DFT results

At the DFT-r2SCAN level, the Ti-Cu compound TiCu [P-6m2] ((0001) biaxial strain, ε∥ = -2.4%, ε⊥ = 0) shows an average DOS within approximately ±0.2 eV of the Fermi level of 0.916 states/eV per atom and a mean carrier speed at the Fermi energy of 3.391 10⁵ m/s. At the optB88-vdW level, GePb2C2 [R3m] shows an average DOS within approximately ±0.2 eV of the Fermi level of 0.416 states/eV per atom.